Cs4Au6S5 [P31m], neutral Cs vacancy (13-fold site), 30-atom cell by DFT-PBEsol => average outward relaxation of the first-neighbor shell around the defect 0.030 Å, maximum host-atom displacement Δr_max 0.459 Å
Hf2Pt2S7Se [P1, No. 1], neutral sulfur vacancy (V_{S}) (site 3 of 7), 24-atom supercell by r2SCAN+D3(BJ) => average outward relaxation of the first-neighbor shell around the defect 0.241 Å, maximum host-atom displacement Δr_max 0.652 Å
Hf4CN3 [Cmmm, No. 65], neutral nitrogen vacancy (V_{N}) (site 1 of 2), 32-atom supercell by DFT (r2SCAN) => average outward relaxation of the first-neighbor shell around the defect 0.023 Å, maximum host-atom displacement Δr_max 0.028 Å
LiCuIn2Te4 [I-4, No. 82], neutral lithium-on-copper antisite defect (Li_{Cu}), biaxially strained by +2% in the (001) plane, cell of 32 atoms by DFT-PBEsol => average outward relaxation of the first-neighbor shell around the defect 0.124 Å, maximum host-atom displacement Δr_max 0.126 Å
SnSi4C5 [P3m1], neutral Si vacancy (site 1 of 4), 30-atom cell by DFT-PBEsol => average outward relaxation of the first-neighbor shell around the defect 0.344 Å, maximum host-atom displacement Δr_max 0.403 Å
C14 ZrAl2 [P63/mmc], neutral Zr vacancy, 36-atom cell by DFT (r2SCAN) => average outward relaxation of the first-neighbor shell around the defect 0.010 Å, maximum host-atom displacement Δr_max 0.122 Å
WTiSe4 [P-6m2, No. 187], neutral selenium vacancy (V_{Se}) (next to 3 Ti), 24-atom supercell by rev-vdW-DF2 => average outward relaxation of the first-neighbor shell around the defect 0.274 Å, maximum host-atom displacement Δr_max 0.715 Å
ordered Mg0.5Cd0.5Te [R3m, No. 160], neutral tellurium-on-magnesium antisite defect (Te_{Mg}), 28-atom supercell by DFT-PBE => average outward relaxation of the first-neighbor shell around the defect 0.233 Å, maximum host-atom displacement Δr_max 0.372 Å
CuPt-ordered GaP0.5As0.5, neutral phosphorus vacancy (V_{P}), 28-atom supercell by DFT-PBEsol => average outward relaxation of the first-neighbor shell around the defect -0.219 Å, maximum host-atom displacement Δr_max 0.725 Å
Pb2F2ClBr [P4mm, No. 99], neutral lead-on-bromine antisite defect (Pb_{Br}), 24-atom supercell by DFT-PBEsol => average outward relaxation of the first-neighbor shell around the defect -0.002 Å, maximum host-atom displacement Δr_max 0.599 Å
YNbSe4 [P-6m2, No. 187], neutral niobium-on-yttrium antisite defect (Nb_{Y}), 24-atom supercell by PBE+D3(BJ) => average outward relaxation of the first-neighbor shell around the defect -0.216 Å, maximum host-atom displacement Δr_max 0.216 Å
ordered Zr0.5Ti0.5N [C2/m, No. 12], neutral titanium vacancy (V_{Ti}) (site 1 of 2), 24-atom supercell by DFT-PBEsol => average outward relaxation of the first-neighbor shell around the defect 0.130 Å, maximum host-atom displacement Δr_max 0.138 Å
SnSi4C3Ge2 [Cm, No. 8], neutral carbon-on-germanium antisite defect (C_{Ge}) (3-fold site), 30-atom supercell by DFT (LDA) => average outward relaxation of the first-neighbor shell around the defect -0.341 Å, maximum host-atom displacement Δr_max 0.342 Å
TiRuO4 [P-421m, No. 113], neutral oxygen vacancy (V_{O}) (next to 2 Ru and 1 Ti), 24-atom supercell by DFT-PBE => average outward relaxation of the first-neighbor shell around the defect 0.209 Å, maximum host-atom displacement Δr_max 0.303 Å
Ge2Si3C3Sn2 [P3m1], neutral Si-on-Ge antisite (3-fold site), 30-atom cell by DFT-PBEsol => average outward relaxation of the first-neighbor shell around the defect -0.028 Å, maximum host-atom displacement Δr_max 0.034 Å
In3GaAl2N6 [P3m1, No. 156], neutral gallium-on-aluminum antisite defect (Ga_{Al}) (site 2 of 2), 36-atom supercell by DFT-PBEsol => average outward relaxation of the first-neighbor shell around the defect 0.051 Å, maximum host-atom displacement Δr_max 0.053 Å
Li3Ga2 [R-3m, No. 166], neutral gallium vacancy (V_{Ga}), 35-atom supercell by DFT-PBEsol => average outward relaxation of the first-neighbor shell around the defect -0.154 Å, maximum host-atom displacement Δr_max 2.215 Å
PtNi3Si4 [R3, No. 146], neutral platinum-on-silicon antisite defect (Pt_{Si}) (next to 6 Ni, 1 Pt and 6 Si), 32-atom supercell by DFT (r2SCAN) => average outward relaxation of the first-neighbor shell around the defect 0.049 Å, maximum host-atom displacement Δr_max 0.262 Å
W4Se7Te [P3m1], neutral W vacancy (site 2 of 4), 36-atom cell by PBE+D3(BJ) => average outward relaxation of the first-neighbor shell around the defect -0.016 Å, maximum host-atom displacement Δr_max 0.046 Å
ordered InAs0.25Sb0.75 [P-4m2, No. 115], neutral arsenic vacancy (V_{As}), 32-atom supercell by DFT-PBE => average outward relaxation of the first-neighbor shell around the defect 0.075 Å, maximum host-atom displacement Δr_max 0.668 Å
In3AlP3As [R3m, No. 160], neutral phosphorus vacancy (V_{P}), 32-atom supercell by DFT-PBE => average outward relaxation of the first-neighbor shell around the defect -0.151 Å, maximum host-atom displacement Δr_max 0.473 Å
CaYPS [Pmmm, No. 47], neutral calcium vacancy (V_{Ca}), -1.6% biaxial strain in the (100) plane of the ordered structure, 32-atom supercell by DFT-PBEsol => average outward relaxation of the first-neighbor shell around the defect 0.014 Å, maximum host-atom displacement Δr_max 0.050 Å
CoNiSi4 [C2/m, No. 12], neutral cobalt-on-silicon antisite defect (Co_{Si}) (next to 3 Co, 1 Ni and 6 Si), 36-atom supercell by DFT-PBE => average outward relaxation of the first-neighbor shell around the defect -0.011 Å, maximum host-atom displacement Δr_max 0.070 Å
Re2Al [I4/mmm, No. 139], neutral rhenium vacancy (V_{Re}), 27-atom supercell by DFT-PBEsol => average outward relaxation of the first-neighbor shell around the defect -0.028 Å, maximum host-atom displacement Δr_max 0.087 Å
CdZnSeTe [Cm, No. 8], neutral cadmium-on-tellurium antisite defect (Cd_{Te}) (site 2 of 3), 24-atom supercell by DFT (r2SCAN) => average outward relaxation of the first-neighbor shell around the defect -0.063 Å, maximum host-atom displacement Δr_max 0.826 Å
ordered PbTe0.5S0.5 [P4/mmm, No. 123], neutral sulfur vacancy (V_{S}), 32-atom supercell by DFT-PBEsol => average outward relaxation of the first-neighbor shell around the defect 0.185 Å, maximum host-atom displacement Δr_max 0.195 Å
In3GaSe3S [P3m1, No. 156], neutral indium-on-gallium antisite defect (In_{Ga}), 32-atom supercell by PBE+D3(BJ) => average outward relaxation of the first-neighbor shell around the defect 0.131 Å, maximum host-atom displacement Δr_max 0.173 Å
TaMoN2 [P-3m1], neutral Mo vacancy, 36-atom cell by DFT (r2SCAN) => average outward relaxation of the first-neighbor shell around the defect 0.074 Å, maximum host-atom displacement Δr_max 0.193 Å
GaAlS3 [P-1], neutral S vacancy (next to 1 Al and 2 Ga), 30-atom cell by DFT-PBE => average outward relaxation of the first-neighbor shell around the defect -0.155 Å, maximum host-atom displacement Δr_max 0.516 Å
AlInGa2S6 [R3, No. 146], neutral sulfur vacancy (V_{S}) (site 2 of 2), 30-atom supercell by DFT (LDA) => average outward relaxation of the first-neighbor shell around the defect -0.059 Å, maximum host-atom displacement Δr_max 1.002 Å
In2CS [R3m, No. 160], neutral sulfur vacancy (V_{S}), 28-atom supercell by DFT-PBEsol => average outward relaxation of the first-neighbor shell around the defect -0.161 Å, maximum host-atom displacement Δr_max 0.293 Å
Sc3InGa2N6 [Cm], neutral Ga vacancy (site 2 of 2), 24-atom cell by DFT (r2SCAN) => average outward relaxation of the first-neighbor shell around the defect 0.147 Å, maximum host-atom displacement Δr_max 0.193 Å